Simulation summary

r2SCAN+rVV10 run on WCl5 adsorbed on the amorphous HfO2 surface carrying 6.7 OH per square nanometre, adsorbed without dissociation, 0.84/nm² (remark: one small patch, and a learned potential made the glass; a bond of the surface opens) finished: shortest bond length between an Cl atom of the adsorbate and an Hf atom of the surface = 2.76 Å, shortest bond length between an W atom of the adsorbate and an O atom of the surface = 1.79 Å, minimum H-bond length, surface O-H···Cl (H···acceptor distance) = 2.11 Å, largest change in W–Cl bond distance upon adsorption = 0.284 Å